| formula | symmetry | system | method | result |
|---|---|---|---|---|
| La₂O₆SrZr | R3 | vanadium on the Zr site, 1 in 4 | PBEsol | substitution energy E_sub 3.84 eV |
| Br₃K₂Tl | Immm | (100) surface, 9.3 Å film | BLYP | electron affinity χ 1.50 eV |
| Ni₅Pt₂ | I4/mmm | - | PBEsol | S-wave velocity of the polycrystalline material 2.591 km/s; Debye temperature from elastic constants 379.2 K |
| Al5P3As2 | C2 | (100) surface, 8.8 Å film | LDA | calculated min. direct gap 0.635 eV |
| Ba₃O₆Se | R-3 | V(Ba)⁰ (9-fold site), 30-atom cell | r2SCAN | total magnetic moment per cell 1.998 μB; maximum site-projected spin moment 0.270 μB |
| Ag₃Al₂LiSe₈Sr₂ | P2 | - | TASK | mean density of states in a window of roughly ±0.4 eV centred on E_F 0.273 states/eV per atom |
| SrLa2RuO6 | R-3 | F substituting for O, 1 in 24 | r2SCAN+rVV10 | calculated occupied-unoccupied gap 0.284 eV |
| Br₂ClTl₃ | Immm | (010) surface, 13.0 Å film | HSE06 | calculated bandgap energy 3.59 eV |